Calculated properties

Calculations on defect chalcopyrite cadmium thiogallate with r2SCAN+rVV10 yield a formation enthalpy of -0.84 eV atom⁻¹.
With r2SCAN+rVV10, we obtain for chromium diiodide (CrI2) (P312) a formation enthalpy of -0.53 eV atom⁻¹. In the lab, CrI2 (phase not stated) shows a formation enthalpy of -156.9 kJ/mol (298 K).
Calculations on La3ZnAlS7 (P6_3) with HSE06 yield a magnetic moment of 0.00 μB/atom.
With r2SCAN, we obtain for Ba2Sb (P4/nmm) a ρ of 5.05 g cm⁻³, a signed distance to the hull of all other phases (positive above) of 36 meV atom⁻¹ and an energy of cohesion of 3.28 eV atom⁻¹. When Ba2Sb (La2Sb type, I4/mmm) is measured, the density is 5.23 g/cm³ (X-ray diffraction).
Calculations on MgVWB6 (R3m) with PBE yield a ρ of 6.99 g cm⁻³, a signed distance to the hull of all other phases (positive above) of -9 meV atom⁻¹, an energy of cohesion of 6.29 eV atom⁻¹ and a N(EF) of 0.33 per eV per atom.
Calculations on He2CoFeF6 (P2/m) with r2SCAN+U yield a ρ of 3.48 g cm⁻³ and a signed distance to the hull of all other phases (positive above) of 24 meV atom⁻¹.
With r2SCAN+U, we obtain for silver ferrite (AgFeO2) (I-4m2) a formation enthalpy of -1.05 eV atom⁻¹.
With r2SCAN, we obtain for BaOsO3 (Pm-3m) a largest atomic magnetic moment of 0.88 Bohr magnetons, a spontaneous magnetization of 0.33 T and an unsigned degree of spin polarisation at EF of 28 %.
With r2SCAN+rVV10, we obtain for BaSrI4 (P-6) a ρ of 5.17 g cm⁻³, a signed distance to the hull of all other phases (positive above) of 8 meV atom⁻¹ and an energy of cohesion of 3.68 eV atom⁻¹.
Calculations on CsAl2I5Cl2 (Fdd2) with PBE yield a formation enthalpy of -1.13 eV atom⁻¹.
With HSE06, we obtain for cesium tetrathiotungstate (Cs2WS4) (Pm) a calculated Eg (direct) of 3.09 eV.
With r2SCAN, we obtain for Pd3B (Pnma) a magnetic moment of 0.00 μB/atom.
With r2SCAN+rVV10, we obtain for Rb2AgAuI6 (C2/m) a ρ of 5.25 g cm⁻³, a signed distance to the hull of all other phases (positive above) of 21 meV atom⁻¹ and an energy of cohesion of 2.50 eV atom⁻¹.
Calculations on CaSi(BO3)2 (R-3) with r2SCAN yield a formation enthalpy of -2.90 eV atom⁻¹.
Calculations on TiVF6 (Fm-3m) with PBE0 yield a largest atomic magnetic moment of 2.21 Bohr magnetons, a spontaneous magnetization of 0.00 T and an energy by which FM order is favored over the best competing order of -6 meV per magnetic atom.
Calculations on NaCr5Se8 (C2/m) with r2SCAN fit to orders, mean field yield a mean-field estimate of the Curie point from Jij fitted to spin-configuration energies of 415 K.
With the RPA on the volume (on PBEsol's orbitals), we obtain for SrAl2Se4 (Cccm) a RPA equilibrium volume of 26.59 Å3/atom.
Calculations on ScOsIr2 (P4/mmm) with r2SCAN yield a formation enthalpy of -0.40 eV atom⁻¹.
Calculations on CsTlTe (F-43m) with PBE yield a V/N of 69.1 Å3/atom.
With PBEsol+DMFT at 600 K with a fixed double counting, paramagnetic, we obtain for K2FeAs2 (Ibam) (double counting: fixed, kelvin: 600) a PM-state E_gap (DMFT) of 0.0 eV, a largest dynamically screened local magnetic moment along a single axis in the paramagnetic phase (DMFT) of 1.6 Bohr magnetons and a max. local √⟨m_z²⟩ (DMFT) of 2.25 Bohr magnetons.
Calculations on ScMg2H7 (I4/mmm) with r2SCAN yield a contribution of hydrogen s orbitals to the density of states at the Fermi level of 0.004 per eV per atom of any kind.
Calculations on Na(HF)2F·H2O (Cc) with DD-r2SCANH yield a calculated electronic band gap of 12.33 eV.
With r2SCAN+U, we obtain for CuFeF4 (Pc) a ρ of 4.62 g cm⁻³ and a signed distance to the hull of all other phases (positive above) of 50 meV atom⁻¹.
With PBE, we obtain for GdMgAg2 (Fm-3m) a bulk modulus of 61 GPa.
Calculations on Be4ReN5 (Cc) with HSE06 yield a calculated electronic band gap of 2.37 eV.
Calculations on Ag6Mo2O7ClF3 (P3m1) with r2SCAN yield a ρ of 6.11 g cm⁻³, a signed distance to the hull of all other phases (positive above) of -14 meV atom⁻¹ and an energy of cohesion of 4.15 eV atom⁻¹.
Calculations on Ti2Fe2Sn (P4/mbm) with r2SCAN yield a magnetic moment of 0.66 μB/atom.
With r2SCAN, we obtain for Cs6Cr5S8 (I4mm) a magnetic moment of 0.00 μB/atom.
Calculations on CsVOF3 (Pbam) with r2SCAN+U yield a calculated Eg (direct) of 2.28 eV.
With r2SCAN, we obtain for Hf2Ni2P (Cmcm) a ρ of 11.05 g cm⁻³, a signed distance to the hull of all other phases (positive above) of 116 meV atom⁻¹, an energy of cohesion of 5.89 eV atom⁻¹ and a N(EF) of 0.66 per eV per atom.
Calculations on GdZnSi (P6_3/mmc) with r2SCAN yield a ρ of 6.95 g cm⁻³, a signed distance to the hull of all other phases (positive above) of -36 meV atom⁻¹, an energy of cohesion of 4.07 eV atom⁻¹ and a N(EF) of 0.50 per eV per atom.
With r2SCAN, we obtain for GeNb3S6 (P6_3/mcm) a formation enthalpy of -1.12 eV atom⁻¹.